[rev-vdW-DF2] MoReTe4 (#187): D(E) averaged from about 0.2 eV below to about 0.2 eV above E_F = 0.645 states/eV per atom